inward migration of atomic fluorine at the (110) surface of rhodium, F areal density 1.6 nm⁻², initial state: most stable surface site, final state: most stable subsurface site no deeper than 2.15 Å / RPBE on rescaled rev-vdW-DF2 geometries (remark: not checked against measurements; the saddle leads to a state with a displaced host atom) / overall barrier height excluding zero-point energy 4.57 eV
subsurface B migration toward the (110) surface of Nb, B coverage 1.6 nm⁻², lowest-energy subsurface site (depth ≤ 2.15 Å) → lowest-energy adsorption site / BEEF-vdW on rescaled rev-vdW-DF2 geometries (remark: not checked against measurements) / overall barrier height excluding zero-point energy 0.96 eV